[r2SCAN meta-GGA] Y₂Ni₂Ga (010) (Immm, orthorhombic), 10.6 Å film: vacuum work function = 3.74 eV